Simulation summary

ordered Cd₀.₇₅Zn₀.₂₅S₀.₅Te₀.₅ (P3m1) / PBEsol / bulk modulus K 51 GPa
ordered Ba₀.₅Ca₀.₅CdAg (P3̄m1) / PET-OMAD-S (machine-learned potential) / bulk modulus K 35 GPa